Computed values

trivalent silicon defect (neighbors: 2 Ge + 1 O) near the interface of Si-lattice-matched strained Si0.75Ge0.25(001) with a HfO2-on-SiO2 dielectric, 0.4 Å into the Si0.75Ge0.25 from interface 4, the lower (001) face of Si0.75Ge0.25 against SiO2, total charge 0, reaction: Si-H + NH3 → Si-NH2 + H2 | HISS + transition-state theory with a kT/h prefactor (remark: one path at one site in one model; the products have a lower arrangement; not checked against measurements) | log10 of the zero-point-corrected reverse rate per second (at 125 °C): -5.7 | log10 of the zero-point-corrected reverse rate per second (at 400 °C): 2.1
wurtzite ZnO (P63mc), Sb on Zn's site | r2SCAN with HSE06 band edges (remark: such peaks were too low in GaN) | emission peak if radiative (hole capture at charge +1): 0.68 eV
amorphous Ga2O3, hydroxyl's O at interstitial H (charge +1) | r2SCAN with half a core hole (remark: such values missed their lab check; a learned potential made the glass; some sites include a lasting rearrangement of the glass) | centroid of the O K-edge absorption (over 528 to 548 eV, with 1 eV broadening, calibrated to ZnO's measured peak, highest of 16 sites): 540.85 eV | scatter (1σ) of the centroid of the O K-edge absorption (over 16 sites): 0.20 eV | shift of the onset of the O K-edge absorption (relative to the same atom without the defect, mean over 16 sites): 1.83 eV | shift of the onset of the O K-edge absorption (relative to the same atom without the defect, lowest of 16 sites): 0.85 eV | shift of the onset of the O K-edge absorption (relative to the same atom without the defect, highest of 16 sites): 3.05 eV | scatter (1σ) of the shift of the onset of the O K-edge absorption (over 16 sites): 0.49 eV
splitting of SiBrCH3* into CH3* and SiBr* on the NbSi2(10-12) surface with silicon as the outermost layer | harmonic transition-state theory on rev-vdW-DF2 (remark: this method missed its lab check on barriers) | log10 of the forward rate constant in s⁻¹ (200 °C): 1.0 | log10 of the forward rate constant in s⁻¹ (300 °C): 3.0 | log10 of the forward rate constant in s⁻¹ (400 °C): 4.4 | log10 of the backward rate constant in s⁻¹ (300 °C, per site at unit coverages): -1.4
GaN in the flat-layer P6_3/mmc-type hexagonal structure (planarity imposed), 25% of cation sites occupied by La, zero external stress, random alloy modelled by one Ga36La12N48 SQS | r2SCAN+rVV10 (remark: not checked against measurements) | lattice constant a: 3.520 Å | lattice constant c: 5.092 Å
cyclo[C(CHCH)CCCHCHCH]* + O* → cyclo[C(CHC)CCCHCHCH]* + OH* on Mo(321) | harmonic transition-state theory on rev-vdW-DF2 (remark: this method missed its lab check on barriers) | log10 of the forward rate constant in s⁻¹ (200 °C, per site at unit coverages): 2.5 | log10 of the forward rate constant in s⁻¹ (300 °C, per site at unit coverages): 4.4 | log10 of the forward rate constant in s⁻¹ (400 °C, per site at unit coverages): 5.7 | log10 of the backward rate constant in s⁻¹ (300 °C, per site at unit coverages): 6.6
clean (0001) facet of Ru, dicarbonyl(cyclopentadienyl)cobalt adsorbed on a full inhibitor layer of acetylacetone (enol) (bound by Hacac → C5H7O2* + ½ H2; 2.5 per nm²), less one molecule per cell,, surface cell area 1.57 nm², p = 10 Pa | transition-state theory on r2SCAN+rVV10 (remark: not checked against measurements; with estimated vibrations) | log10 of the equilibrium fractional coverage by the intact molecule, ignoring reactions (250 °C): -5.9
silicon vacancy on the Sc/Si-terminated (010) face of ScSi in the CrB structure, unreconstructed surface, lowest-energy termination | r2SCAN + transition-state theory with r2SCAN vibrations (remark: this method missed its lab check on pure metals' adatoms; uses lower magnetic states in which it wasn't relaxed) | log10 of the defect's own diffusion coefficient in cm²/s at 300 °C (across [001]): -28.8 | log10 of the surface mass-transport diffusivity δD in cm³/s at 100 °C (across [001], stoichiometric crystal): -75.2 | log10 of the surface mass-transport diffusivity δD in cm³/s at 300 °C (across [001], stoichiometric crystal): -51.6 | log10 of the surface mass-transport diffusivity δD in cm³/s at 400 °C (across [001], stoichiometric crystal): -45.1
one O atom replacing one Al atom 5.4 Å under the Al-terminated (110) face of Al3Ti, O moves off-site on relaxation | rev-vdW-DF2 (remark: this method missed its lab check on pure metals) | substitution energy (O taken from gaseous H2O minus H2, Al returned to solid Al): 1.36 eV
InF3(01-12), reaction In* + 3 F* + 2 HCl(g) → In vacancy + InFCl2(g) + 2 HF(g) at a top In atom (originally bonded to 6 F), 1.17 nm² cell | ωB97M-V//r2SCAN+rVV10 (remark: r2SCAN+rVV10 missed its lab check on which materials etch) | overall reaction energy per atom removed: 3.58 eV
O-doped GaN (P63mc, 2.08% of N sites substituted, 9.2×10²⁰ cm⁻³), neutral dopants in a periodic supercell, undoped r2SCAN lattice parameters, without SOC | TASK on r2SCAN geometries (remark: not checked against measurements) | shift of the valence band edge on doping (aligned at the host's cores): -0.049 eV | spectral weight kept by the valence band edge: 97 % | share of the valence band edge on O: 0.4 % | shift of the conduction band edge on doping (aligned at the host's cores): -0.151 eV | spectral weight kept by the conduction band edge: 98 % | share of the conduction band edge on O: 1.6 %
isolated Ne⁰–Zr⁰ atom pair, lowest-energy electronic state found | scalar-relativistic r2SCAN | highest occupied orbital energy (0.2 Å apart): -5.08 eV | highest occupied orbital energy (0.25 Å apart): -5.29 eV | highest occupied orbital energy (0.3 Å apart): -5.64 eV | highest occupied orbital energy (0.35 Å apart): -5.53 eV | highest occupied orbital energy (0.4 Å apart): -5.37 eV | highest occupied orbital energy (0.45 Å apart): -5.11 eV